formula; space group; system; method; result
HfSe2; P42/nmc; at 1 GPa; PBE; volume 23.6 Å³ per atom
Li2NF; P-6m2; -; PBEsol; "lattice constant a 3.016 Å; lattice constant c 8.917 Å; density 2.216 g/cm³; mean distance to the nearest neighbour 1.860 Å; shortest distance from F to its first shell of neighbours 2.079 Å; longest distance from F to its first shell of neighbours 2.147 Å"
Mn2OS; P21/m; -; PBE; net moment 0.00 μB per atom
Ag1 Al2 Cu1; No. 99; -; PBE; density of states within about 0.2 eV of the Fermi level 0.369 states/eV per atom